First-principles data

| Compound | Symmetry | Method | Volume [A^3/atom] |
|---|---|---|---|
| Ti3CoSi4 | Pm | DFT-PBE | 14.2 |